According to r2SCAN+U, CaCuIrO$_5$ in P$\bar{1}$, #2 has a Cu 3d orbital occupancy per atom of 9.2, an occupied Cu 3d band center relative to the valence band maximum of -3.66 eV, an Ir 5d orbital occupancy per atom of 6.1, an occupied Ir 5d band center relative to the valence band maximum of -4.94 eV, an O 2p orbital occupancy per atom of 5.0 and an occupied O 2p band center relative to the valence band maximum of -3.41 eV.

At the r2SCAN level, La$_2$PtO$_4$ in Cmce, #64 shows a La 5d orbital occupancy per atom of 1.2, an occupied La 5d band center relative to the valence band maximum of -2.86 eV, a La 4f orbital occupancy per atom of 0.2, an occupied La 4f band center relative to the valence band maximum of -1.92 eV, a Pt 5d orbital occupancy per atom of 8.3 and an occupied Pt 5d band center relative to the valence band maximum of -2.53 eV.

At the r2SCAN level, HfTiMoRh in P4mm, #99 shows a Rh 4d orbital occupancy per atom of 8.3 and a rhodium 4d band centre (filled states only, Fermi level at zero) of -3.05 eV.

At the r2SCAN level, ScGa$_7$N$_8$ in Cm, #8 shows a Sc 3d orbital occupancy per atom of 1.4, an occupied Sc 3d band center relative to the valence band maximum of -2.20 eV, a Ga 4s orbital occupancy per atom of 0.8, an occupied Ga 4s band center relative to the valence band maximum of -7.04 eV, a Ga 4p orbital occupancy per atom of 1.0 and an occupied Ga 4p band center relative to the valence band maximum of -3.23 eV.

According to r2SCAN, Y3O2(SeO3)2Cl in Pnma has an O 2p orbital occupancy per atom of 4.9 and an occupied O 2p band center relative to the valence band maximum of -2.26 eV.

According to r2SCAN, D03 Fe3Co in Fm-3m has a Fe 3d orbital occupancy per atom of 6.8, an iron 3d band centre (filled states only, Fermi level at zero) of -2.49 eV, a Co 3d orbital occupancy per atom of 7.8 and a cobalt 3d band centre (filled states only, Fermi level at zero) of -2.64 eV.

According to r2SCAN+rVV10, NH4Mg(HSO4)(SO4)·2H2O in P-1 has a N 2p orbital occupancy per atom of 4.2, an occupied N 2p band center relative to the valence band maximum of -6.55 eV, a H 1s orbital occupancy per atom of 0.4, an occupied H 1s band center relative to the valence band maximum of -6.87 eV, a S 3p orbital occupancy per atom of 1.2 and an occupied S 3p band center relative to the valence band maximum of -6.01 eV.

At the r2SCAN level, ZrAs$_2$O$_7$ in Pnnm, #58 shows a Zr 4d orbital occupancy per atom of 1.7, an occupied Zr 4d band center relative to the valence band maximum of -3.39 eV, an As 4s orbital occupancy per atom of 0.4, an occupied As 4s band center relative to the valence band maximum of -8.79 eV, an As 4p orbital occupancy per atom of 1.1 and an occupied As 4p band center relative to the valence band maximum of -4.73 eV.

At the r2SCAN level, ScHf$_3$Ge$_4$ in Pm, #6 shows a Ge 4p orbital occupancy per atom of 2.9 and a germanium 4p band centre (filled states only, Fermi level at zero) of -3.57 eV.

At the r2SCAN+rVV10 level, PbGdAgTe$_3$ in P2$_1$/m, #11 shows an Ag 4d orbital occupancy per atom of 9.9, an occupied Ag 4d band center relative to the valence band maximum of -4.15 eV, a Pb 6s orbital occupancy per atom of 2.0, an occupied Pb 6s band center relative to the valence band maximum of -7.75 eV, a Pb 6p orbital occupancy per atom of 1.7 and a Gd 5d orbital occupancy per atom of 2.0.

At the r2SCAN level, CsPaN$_2$ in R$\bar{3}$m, #166 shows a N 2p orbital occupancy per atom of 3.9 and an occupied N 2p band center relative to the valence band maximum of -1.45 eV.

According to r2SCAN+rVV10, SrLaCuTe3 in Cmcm has a La 5d orbital occupancy per atom of 2.0, a La 4f orbital occupancy per atom of 0.2, an occupied La 4f band center relative to the valence band maximum of -1.26 eV, a Cu 3d orbital occupancy per atom of 9.8, an occupied Cu 3d band center relative to the valence band maximum of -1.92 eV and a Te 5s orbital occupancy per atom of 1.8.

At the r2SCAN level, Ag$_8$Al$_2$Sn in C2/m, #12 shows an Ag 4d orbital occupancy per atom of 9.8, a silver 4d band centre (filled states only, Fermi level at zero) of -5.31 eV, an Al 3p orbital occupancy per atom of 2.6, an aluminum 3p band centre (filled states only, Fermi level at zero) of -3.66 eV, a Sn 5s orbital occupancy per atom of 1.6 and a tin 5s band centre (filled states only, Fermi level at zero) of -7.57 eV.

At the r2SCAN level, MnFe$_2$ZnC in P4/mmm, #123 shows a Mn 3d orbital occupancy per atom of 5.7, a manganese 3d band centre (filled states only, Fermi level at zero) of -2.80 eV, a Fe 3d orbital occupancy per atom of 6.7, an iron 3d band centre (filled states only, Fermi level at zero) of -2.78 eV, a Zn 3d orbital occupancy per atom of 10 and a zinc 3d band centre (filled states only, Fermi level at zero) of -7.36 eV.

At the r2SCAN level, SrFe$_2$AsN in Cmcm, #63 shows a Fe 3d orbital occupancy per atom of 6.6, an iron 3d band centre (filled states only, Fermi level at zero) of -3.21 eV, an As 4s orbital occupancy per atom of 1.6, an arsenic 4s band centre (filled states only, Fermi level at zero) of -12.01 eV, an As 4p orbital occupancy per atom of 4.3 and an arsenic 4p band centre (filled states only, Fermi level at zero) of -4.03 eV.

At the r2SCAN level, ZrTaO$_4$ in I4$_1$md, #109 shows a Zr 4d orbital occupancy per atom of 1.8, an occupied Zr 4d band center relative to the valence band maximum of -6.35 eV, a Ta 5d orbital occupancy per atom of 2.5, an occupied Ta 5d band center relative to the valence band maximum of -6.20 eV, an O 2p orbital occupancy per atom of 4.9 and an occupied O 2p band center relative to the valence band maximum of -6.24 eV.

According to r2SCAN, fergusonite YTaO$_4$ in C2/c, #15 has an Y 4d orbital occupancy per atom of 1.1, an occupied Y 4d band center relative to the valence band maximum of -2.85 eV, a Ta 5d orbital occupancy per atom of 2.4, an occupied Ta 5d band center relative to the valence band maximum of -3.45 eV, an O 2p orbital occupancy per atom of 4.9 and an occupied O 2p band center relative to the valence band maximum of -2.15 eV.

According to r2SCAN, SrHgCd$_2$F$_8$ in Pmmm, #47 has a Hg 5d orbital occupancy per atom of 9.9, an occupied Hg 5d band center relative to the valence band maximum of -3.18 eV, a Cd 4d orbital occupancy per atom of 10, an occupied Cd 4d band center relative to the valence band maximum of -5.00 eV, a F 2p orbital occupancy per atom of 5.8 and an occupied F 2p band center relative to the valence band maximum of -1.81 eV.

According to r2SCAN, Y$_2$FeCo in Amm2, #38 has an Y 4d orbital occupancy per atom of 2.1, an yttrium 4d band centre (filled states only, Fermi level at zero) of -1.66 eV, a Fe 3d orbital occupancy per atom of 6.8, an iron 3d band centre (filled states only, Fermi level at zero) of -2.49 eV, a Co 3d orbital occupancy per atom of 7.9 and a cobalt 3d band centre (filled states only, Fermi level at zero) of -1.99 eV.

According to r2SCAN+rVV10, C$_{11}$H$_{12}$O$_5$N$_2$ in P1, #1 has a C 2p orbital occupancy per atom of 2.7, an occupied C 2p band center relative to the valence band maximum of -4.70 eV, a H 1s orbital occupancy per atom of 0.6, an occupied H 1s band center relative to the valence band maximum of -5.04 eV, an O 2p orbital occupancy per atom of 4.5 and an occupied O 2p band center relative to the valence band maximum of -3.34 eV.

According to r2SCAN, FeCo$_2$CuN in P4/mmm, #123 has a Fe 3d orbital occupancy per atom of 6.6, an iron 3d band centre (filled states only, Fermi level at zero) of -3.19 eV, a Co 3d orbital occupancy per atom of 7.7, a cobalt 3d band centre (filled states only, Fermi level at zero) of -2.52 eV, a Cu 3d orbital occupancy per atom of 9.8 and a copper 3d band centre (filled states only, Fermi level at zero) of -2.90 eV.

At the r2SCAN level, HfZr$_2$Ni$_2$Pt$_2$As$_4$ in Pm, #6 shows a Pt 5d orbital occupancy per atom of 8.8, a platinum 5d band centre (filled states only, Fermi level at zero) of -4.04 eV, an As 4s orbital occupancy per atom of 1.6, an arsenic 4s band centre (filled states only, Fermi level at zero) of -12.30 eV, an As 4p orbital occupancy per atom of 3.7 and an arsenic 4p band centre (filled states only, Fermi level at zero) of -4.52 eV.

At the r2SCAN+rVV10 level, NiIn$_2$SnTe in P4/mmm, #123 shows a Ni 3d orbital occupancy per atom of 8.9, a nickel 3d band centre (filled states only, Fermi level at zero) of -2.24 eV, an In 5s orbital occupancy per atom of 1.4, an indium 5s band centre (filled states only, Fermi level at zero) of -4.47 eV, an In 5p orbital occupancy per atom of 1.7 and a Sn 5s orbital occupancy per atom of 1.6.

According to r2SCAN+rVV10, Y$_5$Sb$_4$S in Immm, #71 has a S 3p orbital occupancy per atom of 4.8 and a sulfur 3p band centre (filled states only, Fermi level at zero) of -4.84 eV.

According to r2SCAN+rVV10, PbAuF$_5$ in C2/c, #15 has a Pb 6s orbital occupancy per atom of 1.9, an occupied Pb 6s band center relative to the valence band maximum of -4.41 eV, a Pb 6p orbital occupancy per atom of 0.6, an occupied Pb 6p band center relative to the valence band maximum of -3.26 eV, an Au 5d orbital occupancy per atom of 8.7 and an occupied Au 5d band center relative to the valence band maximum of -3.81 eV.

At the r2SCAN level, HfRhGe in Pnma shows a Hf 5d orbital occupancy per atom of 3.0, a hafnium 5d band centre (filled states only, Fermi level at zero) of -2.65 eV, a Rh 4d orbital occupancy per atom of 8.3, a rhodium 4d band centre (filled states only, Fermi level at zero) of -3.07 eV, a Ge 4s orbital occupancy per atom of 1.3 and a germanium 4s band centre (filled states only, Fermi level at zero) of -9.73 eV.

According to r2SCAN, LaPdSn$_4$ in Cmcm, #63 has a Sn 5s orbital occupancy per atom of 1.5, a tin 5s band centre (filled states only, Fermi level at zero) of -7.15 eV, a Sn 5p orbital occupancy per atom of 2.5 and a tin 5p band centre (filled states only, Fermi level at zero) of -2.88 eV.

According to r2SCAN+rVV10, La$_8$IrPt$_3$Te$_4$ in R$\bar{3}$m, #166 has a La 5d orbital occupancy per atom of 2.0, a lanthanum 5d band centre (filled states only, Fermi level at zero) of -2.71 eV, a La 4f orbital occupancy per atom of 0.2, a lanthanum 4f band centre (filled states only, Fermi level at zero) of -2.39 eV, an Ir 5d orbital occupancy per atom of 8.1 and an iridium 5d band centre (filled states only, Fermi level at zero) of -2.56 eV.

At the r2SCAN+rVV10 level, C$_8$H$_{10}$BLiO$_{10}$ in P$\bar{1}$, #2 shows an O 2p orbital occupancy per atom of 4.6 and an occupied O 2p band center relative to the valence band maximum of -4.05 eV.

At the r2SCAN level, La2Au4InAl3 in P-4m2 shows an In 5s orbital occupancy per atom of 1.2, an indium 5s band centre (filled states only, Fermi level at zero) of -5.98 eV, an In 5p orbital occupancy per atom of 2.3, an indium 5p band centre (filled states only, Fermi level at zero) of -3.07 eV, an Al 3p orbital occupancy per atom of 2.3 and an aluminum 3p band centre (filled states only, Fermi level at zero) of -2.93 eV.

At the r2SCAN+rVV10 level, C7H3F3O2 in P21/c shows a F 2p orbital occupancy per atom of 5.3 and an occupied F 2p band center relative to the valence band maximum of -5.63 eV.

According to r2SCAN, Gd$_4$B$_4$O$_{11}$F$_2$ in C2/c, #15 has an O 2p orbital occupancy per atom of 4.9, an occupied O 2p band center relative to the valence band maximum of -2.62 eV, a F 2p orbital occupancy per atom of 5.6 and an occupied F 2p band center relative to the valence band maximum of -3.65 eV.